Calculated properties

When delafossite AgInO2 [R-3m] is calculated with r2SCAN+rVV10, the cohesive energy per atom is 4.15 eV per atom.
When WCl6 [R-3] is calculated with r2SCAN, the cohesive energy per atom is 3.29 eV per atom.
We ran r2SCAN on CaB6 (calcium hexaboride) [No. 221] and found that its cohesive energy per atom is 6.06 eV per atom.
When chalcopyrite copper indium telluride is calculated with r2SCAN, the cohesive energy per atom is 3.07 eV per atom. Experiment gives it a cohesive energy of 2.78 eV per atom (heat of atomization).
When Ru2TiGe [Fm-3m] is calculated with r2SCAN, the cohesive energy per atom is 6.05 eV per atom.
When Li2In2GeSe6 [Cc] is calculated with r2SCAN, the cohesive energy per atom is 3.29 eV per atom.
We ran r2SCAN on MnNi [No. 123] and found that its cohesive energy per atom is 4.23 eV per atom.
When RbPSe6 [No. 29] is calculated with r2SCAN, the cohesive energy per atom is 2.84 eV per atom.
When hexagonal rhenium diboride [No. 194] is calculated with r2SCAN, the cohesive energy per atom is 7.03 eV per atom.
When CuAlTe2 (copper aluminum ditelluride) [No. 122] is calculated with r2SCAN+rVV10, the cohesive energy per atom is 3.62 eV per atom.
We ran r2SCAN on half-Heusler GdPdBi and found that its cohesive energy per atom is 4.48 eV per atom.
When Ba(IO3)2·H2O [No. 15] is calculated with r2SCAN+rVV10, the cohesive energy per atom is 3.65 eV per atom.
We ran r2SCAN on BaSnS2 [No. 14] and found that its cohesive energy per atom is 4.31 eV per atom.
When K2CuNbS4 [No. 70] is calculated with r2SCAN+rVV10, the cohesive energy per atom is 4.36 eV per atom.
We ran r2SCAN on Na2IrO3 (sodium iridate) [No. 12] and found that its cohesive energy per atom is 4.34 eV per atom.
We ran RPA on δ-tantalum nitride [No. 225] (at the r2SCAN geometry) and found that its cohesive energy per atom is 7.37 eV per atom. Experimentally, TaN (hexagonal, P-62m) has a cohesive energy of 7.8 eV per atom (atomization enthalpy at 298 K, thermochemical cycle).
We ran r2SCAN on CaF2 (calcium fluoride) [No. 225] and found that its cohesive energy per atom is 5.51 eV per atom. In experiments on it, the cohesive energy is 370.6 kcal/mol, or 5.357 eV per atom (experimental atomization energy per formula unit).
We ran r2SCAN on Ag2Nb(S2)(P2S6) [Pnma] and found that its cohesive energy per atom is 3.75 eV per atom.
When FePS3 [C2/m] is calculated with r2SCAN+rVV10, the cohesive energy per atom is 3.96 eV per atom.
When perovskite YTiO3 is calculated with r2SCAN, the cohesive energy per atom is 7.00 eV per atom.
We ran r2SCAN on Sr-åkermanite (strontium magnesium disilicate) [No. 113] and found that its cohesive energy per atom is 6.11 eV per atom.
We ran RPA on ICl (iodine monochloride) [No. 14] (geometry: r2SCAN-rVV10) and found that its cohesive energy per atom is 1.34 eV per atom.
We ran r2SCAN on chalcopyrite silver aluminum sulfide and found that its cohesive energy per atom is 4.00 eV per atom.
When LuCoC2 [Amm2] is calculated with r2SCAN, the cohesive energy per atom is 6.42 eV per atom.
We ran r2SCAN on Tl2Cu2SnS4 [No. 72] and found that its cohesive energy per atom is 3.42 eV per atom.
When WAl4 [No. 8] is calculated with r2SCAN, the cohesive energy per atom is 4.63 eV per atom.
When AlB2-type hafnium diboride [No. 191] (at the r2SCAN geometry) is calculated with RPA, the cohesive energy per atom is 6.87 eV per atom. As measured, it has a cohesive energy of 494 kcal/mol (derived from the formation enthalpy).
When AlB2-type TiB2 [P6/mmm] is calculated with r2SCAN, the cohesive energy per atom is 6.80 eV per atom. When it is measured, the cohesive energy is 1860 kJ/mol.
We ran r2SCAN+rVV10 on CaZn2P2 [No. 164] and found that its cohesive energy per atom is 3.38 eV per atom.
When MnPd [No. 221] is calculated with r2SCAN+rVV10, the cohesive energy per atom is 4.50 eV per atom.
When B1 lead selenide is calculated with r2SCAN+rVV10, the cohesive energy per atom is 3.57 eV per atom. Experiment gives PbSe (Fm-3m) a cohesive energy of 523 kJ/mol (heats of formation).
We ran r2SCAN on tetragonal scheelite bismuth vanadate and found that its cohesive energy per atom is 5.15 eV per atom.